Calculated properties

LAK on r²SCAN geometries predicts that an In atom (bonded to 6 O; to 5 O without the defect; 2.67 Å from the defect) at interstitial H (charge -1; as a hydroxyl; nearest metals Ga at 2.4 Å, Zn at 2.6 Å, Ga at 2.6 Å, In at 2.7 Å and In at 2.9 Å) in amorphous InGaZnO₄ cooled from the melt at 3 K/ps (remark: such values missed their lab check, which had only other elements; a learned potential made the glass; metals trap two of the electrons, and in HSE06 such forms are almost never as stable as charge +1; includes a lasting rearrangement of the glass) has a quadrupole coupling C_Q of ¹¹⁵In of -157 MHz.
HSE06-D3(BJ)//r²SCAN+rVV10 gives the etch step (*O)3SiF + FNO(g) → (*O)2SiF2 + *ONO (FNO breaking the Si-O back bond) on OH-covered SiO₂ (101) surface (α-cristobalite model) with 4.9 (Si-O)3Si-OH groups per nm² (1.63 nm² slab cell) (remark: r2SCAN+rVV10 missed its lab check on barriers; a lower path may exist) an activation barrier (from the adsorbed state) of 1.00 eV, a transition-state energy (relative to the separated reactants) of 0.58 eV, a reverse barrier of 0.20 eV and an overall barrier (largest rise from any state to a later one) of 1.00 eV.